Calculated properties

formula & symmetry & system & functional & remark & result \\
\hline
wurtzite AlN & P63mc & Ru on Al's site, charge -2, 3 unpaired electrons, no free-carrier scattering, 1e20 defects/cm³, averaged over directions & HSE06 (partly with r2SCAN force constants) + T-matrix and Boltzmann transport & the same calculation in r2SCAN missed its lab check on dopants that give free carriers; the defect's scattering is probably a little low; leaves out scattering by the defect's spin or reorientation & lattice thermal conductivity κL at room temperature for a boundary mean free path of 20 nm 25.9 W m⁻¹ K⁻¹; lattice thermal conductivity κL at room temperature for a boundary mean free path of 100 nm 49.3 W m⁻¹ K⁻¹; lattice thermal conductivity κL at room temperature for a boundary mean free path of 1000 nm 72.8 W m⁻¹ K⁻¹ \\
β-Si3N4(0001) (6.0 NH2/nm², 6.0 NH/nm²) & - & C atom (in a molecule with no bond to the surface; bonded to 4 C; one of 2 alike) of intact adsorbed 2,2,6,6-tetramethyl-3,5-heptanedione (enol), areal coverage of 0.67 per square nanometer & r2SCAN on r2SCAN+rVV10 geometries & - & atoms-in-molecules (AIM) charge on C in the ground state 0.09 e; Bader atomic charge q(C) in the core-hole final state, hole charge counted -1.01 e; extra electrons in the adsorbate's Bader volumes with the core hole relative to the ground state (overestimate of charge transfer) 0.05; max–min spread in initial-state C 1s chemical shifts among like atoms 0.21 eV \\
amorphous indium gallium zinc oxide with an atomic ratio of In:Ga:Zn = 1:3:2 & - & O atom (neighbours Ga at 1.86 Å (which has 4 O), Zn at 2.03 Å (4 O), Zn at 2.11 Å (4 O), In at 2.27 Å (6 O)), sample 8, generated by quenching, no defect introduced, smeared by 1 eV, energy axis anchored to the peak position measured for ZnO & LAK with a full core hole on r2SCAN geometries & not checked against measurements; a learned potential made the glass & peak absorption cross section at the oxygen K edge (1st peak out of 2) 1.60 Mb; cross section at the 2nd of 2 maxima in the O K-edge NEXAFS 0.38 Mb \\
2H-stacked MoSe2 (P63/mmc) in which phosphorus substitutes for 1% of the selenium atoms (impurity density 3.2×10²⁰ cm⁻³) & - & layered bulk, neutral dopants in a periodic supercell, undoped r2SCAN+rVV10 lattice parameters, without SOC & TASK on r2SCAN+rVV10 geometries & not checked against measurements & rigid-band EV − EF of the undoped host at the same hole density 0.190 eV; DOS at the Fermi level in the rigid-band approximation (undoped host, same hole density) 2.6e+21 per eV per cm³ \\
TiRu & #221 & C_i, ground-state configuration, C adjacent to 2 Ru and 4 Ti & r²SCAN & rough, from a coarse k-mesh & relaxation volume 10.1 Å3 \\
zinc-blende GaAs & F-43m & interstitial Ar, in the lowest form on its migration path & HSE & the same calculation in r2SCAN missed its lab check & elastic dipole P at charge 0, with Pij = P δij (positive for expansion of the host) 12.5 eV \\
4H-SiC & - & Si-site vanadium complexed with a Si vacancy defect, 4H polytype, charge -2, spin 1/2, on the hexagonal site of Si and the quasi-cubic site of Si, about C1 symmetry, nucleus: Si with 4 C at 1.83 to 1.91 Å, 1.83 Å from the atom with the most spin, the lower in isotropic coupling's size of 2 such & HSE & the ground state is unsure; the isotropic part lacks core polarization & smallest-magnitude principal value of the ²⁹Si hyperfine tensor 27.0 MHz; ²⁹Si principal hyperfine coupling constant (intermediate in magnitude) 27.3 MHz; largest-magnitude principal value of the ²⁹Si hyperfine tensor 28.8 MHz \\
2H-MoS2 (P63/mmc) with Cl on 2.08% of the S sites (7.7×10²⁰ cm⁻³) & - & bulk layered crystal, periodic array of neutral dopants, at the undoped r2SCAN+rVV10 lattice, site symmetry m, no spin-orbit coupling & TASK on r2SCAN+rVV10 geometries & not checked against measurements; another form is close in energy, and other methods may prefer it & energy of the conduction valley at K relative to the valley between Γ and K (undoped host) -0.072 eV; change on doping in the energy of the conduction valley at K relative to the valley between Γ and K 0.006 eV \\
amorphous In-Ga-O with In:Ga = 1:2 & - & O atom (bonded to 1 In and 2 Ga; 2.68 Å from the defect) at an O vacancy holding one H (charge +1; as H on metal; the missing O was bonded to 1 In and 2 Ga; nearest metals Ga at 1.7 Å, In at 2.0 Å, Ga at 2.6 Å, Ga at 3.3 Å and In at 3.4 Å) & HSE06 on r2SCAN geometries & such values missed their lab check; a learned potential made the glass & NQCC C_Q for ¹⁷O 5.20 MHz \\
bare tetragonal SrTiO3(001), SrO-ended, after 7.4 O per nm² were each replaced by 2 F & - & reaction O(surface) + F2(g) → 2 F(surface) + 1/2 O2(g), periodic surface cell, 1.21 nm² in area & HSE06//r2SCAN+rVV10 & not checked against measurements; a rebuilt layer, which a real surface needn't reach & cumulative average reaction energy up to this coverage, starting from zero -5.57 eV \\
3-layer stack of α-In2Se3-type In2S3 (fourfold side up) in AcBbA BaCcB CbAaC stacking & - & bottom-up stacking notation, uppercase anions & optB86b-vdW & not checked against measurements; rough, as the gap is nearly or fully closed & separation of the closest atomic planes of layers 1 and 2 (numbered bottom to top) 2.955 Å; separation of the closest atomic planes of layers 2 and 3 (numbered bottom to top) 2.955 Å \\
amorphous Ga-Zn-O with Ga:Zn = 5:1 & - & Ga atom (neighbours O at 1.86, 1.89 and 1.95 Å; nearest metal Ga at 3.07 Å; 1.87 Å from the defect) with the most spin in its sphere at an O vacancy (charge +1; the missing O was bonded to 3 Ga; nearest metals Ga at 1.9 Å, Ga at 2.1 Å, Ga at 2.9 Å, Ga at 3.0 Å and Zn at 3.5 Å) & r²SCAN & a learned potential made the glass; this form is never the stable one in HSE06 & local s spin magnetization inside the PAW sphere 0.135 electrons; p contribution to the atom's net spin in its projector augmented-wave (PAW) sphere 0.111 electrons; spin-up minus spin-down d occupation in the atom's PAW sphere 0.004 electrons \\
amorphous InGaZnO4 of low density (4.75 g/cm³) & - & O atom (neighbours Zn at 1.89 Å (which has 4 O), In at 2.06 Å (5 O), In at 2.10 Å (5 O)), defect-free, quenched sample 5, 1 eV broadening, energy scale calibrated to ZnO's measured peak & r2SCAN with half a core hole & not checked against measurements; a learned potential made the glass & peak absorption cross section at the oxygen K edge (1st peak out of 3) 0.92 Mb; cross section at the 2nd of 3 maxima in the O K-edge NEXAFS 0.94 Mb; O K-edge absorption cross section at the 3rd of 3 peaks 0.94 Mb \\
fluorinated (-111)-oriented slab of monoclinic HfO2 with 18.3 × 10¹⁴ fluorine atoms per cm² & - & reaction Hf* + F* + H2(g) → HfH* + HF(g) at a top Hf atom (originally bonded to 6 F; already out on the surface, 6.3 Å from its lattice site), after surface restructuring, in a cell of 1.31 nm² & ωB97M-V//r2SCAN+rVV10 & not checked against measurements; the surface has many rebuilt forms, and lower ones may exist; the surface is metastable, as it has a lower form & reaction energy for uptake of the ligand 2.30 eV \\
amorphous indium gallium zinc oxide with an atomic ratio of In:Ga:Zn = 3:1:1 & - & In atom (neighbours O at 2.08, 2.13, 2.19 and 2.20 Å; nearest metal Ga at 3.05 Å; 1.87 Å from the defect) with the most spin in its sphere at an O vacancy holding one H (charge 0; as H on metal; the missing O was bonded to 2 In and 1 Zn; nearest metals In at 1.9 Å, Zn at 2.0 Å, In at 2.5 Å, Ga at 3.3 Å and In at 3.5 Å) & HSE06 on r2SCAN geometries & a learned potential made the glass; it may ionize in a larger cell; this form is never the stable one in HSE06 & local s spin magnetization inside the PAW sphere 0.138 electrons; p contribution to the atom's net spin in its projector augmented-wave (PAW) sphere 0.095 electrons; spin-up minus spin-down d occupation in the atom's PAW sphere 0.006 electrons \\
amorphous In-Zn-O with In:Zn = 1:5 & - & O atom (neighbours Zn at 2.03 Å (which has 4 O), In at 2.15 Å (5 O), In at 2.21 Å (5 O), In at 2.28 Å (6 O); 2.7 Å from the defect) at an O vacancy (charge 0; the missing O was bonded to 1 In and 3 Zn; nearest metals Zn at 1.7 Å, Zn at 1.8 Å, Zn at 2.1 Å, In at 2.2 Å and Zn at 2.9 Å), broadening width 1 eV, energies corrected to reproduce the experimental peak in ZnO & LAK with a full core hole on r2SCAN geometries & not checked against measurements; a learned potential made the glass; it may ionize in a larger cell & peak absorption cross section at the oxygen K edge (1st peak out of 3) 1.04 Mb; cross section at the 2nd of 3 maxima in the O K-edge NEXAFS 0.73 Mb; O K-edge absorption cross section at the 3rd of 3 peaks 0.48 Mb \\
cubic BN (F-43m) with C on 1.56% of the N sites (1.3×10²¹ cm⁻³) & - & periodic array of neutral dopants, at the undoped r2SCAN lattice, site symmetry 3m, no spin-orbit coupling & r²SCAN & not checked against measurements; another form is close in energy, and other methods may prefer it; other states lie between the host-like edges & calculated doping-induced band gap change between the host-like band edges -0.052 eV \\
Cu substituting for one Si atom at a depth of 0.4 Å in Si-terminated ZrSi2(021) & - & c < a < b setting, Cu moves off the lattice site on relaxation & rev-vdW-DF2 & - & Cu–Zr nearest-neighbour distance 2.91 Å \\
gas-phase protolysis NbH3Cp2 + N2H4 → NbH2(NH2NH)Cp2 + H2 & - & - & ωB97M-V on a saddle from the learned potential OrbMol-v2 & not checked against measurements; DFT didn't confirm this saddle & singlet transition-state energy without ZPE relative to the free reactants 199.3 kJ/mol \\
amorphous In-Ga-O with In:Ga = 1:1 & - & O atom (bonded to 2 In and 1 Ga; to 3 In and 1 Ga without the defect; 2.88 Å from the defect) at an O vacancy holding one H (charge -1; as H on metal; the missing O was bonded to 1 In and 2 Ga; nearest metals Ga at 1.7 Å, In at 2.0 Å, Ga at 3.0 Å, Ga at 3.5 Å and Ga at 3.5 Å) & HSE06 on r2SCAN geometries & such values missed their lab check; a learned potential made the glass; it may ionize in a larger cell; metals trap two of the electrons, and in HSE06 such forms are almost never as stable as charge +1; includes a lasting rearrangement of the glass & NQCC C_Q for ¹⁷O 3.05 MHz \\
H-terminated Si(001)-(2×1) & - & band of the bend of SiH bonded to two Si and Sn (the lower in wavenumber of 2 such; one mode per cell) at the reacting site after the step H* + H* → H2(g) (at neighbouring atoms of two dimers in one row (Si-H and Sn-H)), computational cell 2.4 nm² in area & GGA-PBEsol & not checked against measurements; the product may have lower forms & absolute IR intensity A per cell (E-field perpendicular to the surface) 0.0 km/mol \\
Si–O bond scission in Si(OH)3-OSi(OH)3, a molecular model of SiO2, via acidic hydrolysis with H3O⁺ in water & - & 6 additional explicit water molecules, 1 M etchant, associative mechanism & ωB97M-V/C-PCM//B3LYP-D4 & this method missed its lab check; the change with temperature is unreliable; a lower path may exist; probably too high, as the hydronium must stay beside the bond & log10(k_Eyring/s⁻¹) per bond at 80 °C with 1 mol/L etchant -0.7; log10(k_Eyring/s⁻¹) per bond at 160 °C with 1 mol/L etchant -0.2 \\
polar o-ZrO2 co-doped with cation-site Nb (6.25%) and anion-site N (3.12%) & - & stress-free, one SQS (Zr30Nb2O62N2), homogeneous switching, polar layers become spacers and spacers become polar & r2SCAN+rVV10 & - & average relative displacement of anions and cations on polarization reversal 0.573 Å; average dynamical charge per anion along the switching path -2.00 e \\
BeTe & #216 & (111)[11-2] shear loading, all other σij = 0 & GGA-PBEsol & the same calculation in r2SCAN missed its lab check; another distortion may set in much earlier & ideal shear strength (first maximum of the true stress) 6.27 GPa \\